First-principles data

According to r2SCANh, ZnWO4 [C2/m] has a calculated bandgap of 3.5 eV.